optB88-vdW predicts that cubic perovskite lanthanum gallate has a formation energy from the elements of -2.93 eV atom⁻¹.

PET-OMat-S (machine-learned potential) gives CoNiPI (#156) a min. optical phonon freq. at Γ (imag. as negative) of 81.97 cm-1.